CuAsF5 (space group P21, No. 4) by constrained RPA (on PBEsol's bands without spin) -> Hubbard parameter U of the frontier d bands in the constrained random-phase approximation 3.9 eV, U/W for the frontier d manifold in the constrained random-phase approximation 3.06, ratio of the intersite electron-transfer energy cost to the hopping-induced orbital broadening 2.91